First-principles data

| Crystal | System | Method | Remark | Result |
|---|---|---|---|---|
| a-SiO2 (4.1 F/nm²) | surface Si atom (bonded to F and 2 O, and to C of the adsorbate; 1.5 Å below the adsorbate-free surface's top heavy atom) beside reacted AlMe3 (split into C2H6Al (on F and O) and CH3 (on Si)), surface coverage 0.69 nm⁻² | HSE06 ΔSCF on r2SCAN+rVV10 geometries | its lab check passed, but had no case like this; one small patch, and a learned potential made the glass; the surface is metastable, as it has a lower form; other products may be lower | Si 2p3/2 core ionization energy (relative to the vacuum level of the surface with no adsorbate, calibrated using one experimental peak) 108.93 eV; Si 2p3/2 core-level shift with respect to the substrate line -0.64 eV |
| a-Si3N4 with 4.3 NH2/nm² and 4.3 NH/nm² | surface Si atom (bonded to 3 N, and to O of the adsorbate; 2.3 Å below the adsorbate-free surface's top heavy atom) beside reacted O2 (split into O (on N) and O (on Si)), surface coverage 0.86 nm⁻² | HSE06 ΔSCF on r2SCAN+rVV10 geometries | its lab check passed, but had no case like this; one small patch, and a learned potential made the glass; the surface is metastable, as it has a lower form; other products may be lower | Si 2p3/2 core ionization energy (relative to the vacuum level of the surface with no adsorbate, calibrated using one experimental peak) 105.19 eV; Si 2p3/2 core-level shift with respect to the substrate line -0.08 eV |
| Si(110), with one H on each top Si atom | surface Si atom (bonded to H and 3 Si; 2.0 Å below the adsorbate-free surface's top heavy atom) beside reacted F2 (split into 2 × F (on Si)), coverage 0.80 per nm² | r2SCAN ΔSCF on r2SCAN+rVV10 geometries | other products may be lower | Si 2p3/2 core ionization energy (relative to the vacuum level of the surface with no adsorbate, calibrated using one experimental peak) 104.08 eV; Si 2p3/2 core-level shift with respect to the substrate line 0.19 eV; Si 2p3/2 core-level shift excluding final-state screening, relative to the same line of the substrate 0.00 eV; final-state contribution to the Si 2p3/2 core-level shift relative to the substrate peak 0.19 eV |
| clean (010) face of orthorhombic NiSi (Pnma, shortest axis b) | surface Si atom (bonded to H, 4 Ni and Si; 0.2 Å above the adsorbate-free surface's top heavy atom) beside reacted MeSH (split into CH3S (on Si) and H (on Si)), surface coverage 0.89 nm⁻² | r2SCAN ΔSCF on r2SCAN+rVV10 geometries | its lab check passed, but had no case like this; the thin slab distorts; the surface is metastable, as it has a lower form; other products may be lower | Si 2p3/2 BE (vs. E_F, one-point calibration to experiment) 99.14 eV; Si 2p3/2 core-level shift with respect to the substrate line -0.43 eV; Si 2p3/2 core-level shift excluding final-state screening, relative to the same line of the substrate -0.53 eV; final-state contribution to the Si 2p3/2 core-level shift relative to the substrate peak 0.10 eV |
| bare TiSi2 (001) substrate (C54 phase) | Si atom (in H7NSi3; bonded to 2 H and N, and to Ti of the surface) of reacted trisilylamine (split into H8NSi3 (on Si and Ti) and H (on Si and Ti)), surface coverage 0.64 nm⁻² | RPBE ΔSCF on r2SCAN+rVV10 geometries | its lab check passed, but had no case like this; the thin slab distorts; the surface is metastable, as it has a lower form; other products may be lower | Si 2p3/2 BE (vs. E_F, one-point calibration to experiment) 99.93 eV; Si 2p3/2 core-level shift with respect to the substrate line 0.86 eV |
| clean CoSi2(111) surface with Si–Co–Si trilayer termination | surface Si atom (bonded to 3 Co and 3 Si, and to C of the adsorbate; level with the adsorbate-free surface's top heavy atom) beside reacted AlMe2(OiPr) (split into C4H10AlO (on Co and Si) and CH3 (on Si)), surface coverage 0.91 nm⁻² | RPBE ΔSCF on r2SCAN+rVV10 geometries | its lab check passed, but had no case like this; other products may be lower | Si 2p3/2 BE (vs. E_F, one-point calibration to experiment) 99.11 eV; Si 2p3/2 core-level shift with respect to the substrate line -0.38 eV |